First-principles data

r²SCAN+rVV10 run on InGaZnO4 (amorphous, bare surface), surface Zn atom (bonded to 3 O, and to F of the adsorbate; 1.5 Å below the adsorbate-free surface's top heavy atom) beside intact adsorbed MoF6, coverage 0.86 per nm² (remark: one small patch, and a learned potential made the glass; partly dissociated, with a bond stretched by over 18%; a bond of the surface opens) finished: d_min(Zn–O) = 1.90 Å, maximum Zn–O bond length = 2.07 Å, length of the Zn-F bond to the adsorbed species = 2.18 Å